Calculated properties

According to DFT-r2SCAN, TiNi2 (P63/mmc) has a volume of 12.2 Å³/atom.

According to DFT-r2SCAN, barium on the strontium site (BaSr) in SrMg5 (P6/mmm) (1 in 12) has an energy of substitution of -0.06 eV.

At the v2-sregTM level, SrPd2Al (Pmmn) shows a theoretical bandgap energy of 0.00 eV.

According to LAK, Sn2BO3Cl (P321) has a volume of 19.0 Å³/atom.

According to DFT-HSE06, cobalt on the nickel site (CoNi) in MgScNi4 (F-43m) (1 in 16) has a mean density of states in a window of roughly ±0.4 eV centred on E_F of 0.364 states/eV per atom, a degree of spin polarisation around E_F of -16.39 %, a total magnetization of the cell of 5.243 μ_B and a highest spin magnetic moment among all atomic sites of 1.877 μ_B.

According to DFT-HSE06, titanium on the niobium site (Ti_Nb) in NbV2 (Fd-3m) (1 in 8) (remark: doubtful: it includes the strain energy of another functional's geometry) has an energy of substitution of 0.61 eV.

At the r2SCAN+rVV10 level, the (1 1 0) WCr5 surface (C2/m) (11.0 Å film) shows a WF of 4.26 eV.

At the DFT-r2SCAN level, nickel on the iron site (NiFe) in monoclinic FeAsO4 (1 in 8) (remark: not the ground state) shows a unit-cell parameter a of 5.005 Å, a unit-cell edge length b of 8.118 Å, a unit-cell parameter c of 7.946 Å, a ⟨d⟩ from the doped site to its 5 NNs of 1.909 Å and a relative change in mean atomic volume of -1.328 %.

At the DFT-r2SCAN level, a neutral Al-on-Cu antisite in Ni3CuAl4 (Im-3m) (32-atom cell) shows a mean density of states in a window of roughly ±0.4 eV centred on E_F of 0.299 states/eV per atom.

At the DFT-HSE06 level, the (1 0 0) Cs2CdGeTe4 surface (I-42m) (4.5 Å film) shows an average nearest-neighbor distance of 2.928 Å, a distance between the top and bottom atomic planes of the slab of 2.771 Å and a separation of the closest pair of atoms of 2.614 Å.

At the DFT-r2SCAN level, Pb2Sn4TeSSe4 (Cmmm) shows a formation energy of -0.43 eV per atom.

According to DFT-r2SCAN, GaAlP2 (P3m1) has a unit-cell parameter a of 3.854 Å and a unit-cell parameter c of 25.39 Å.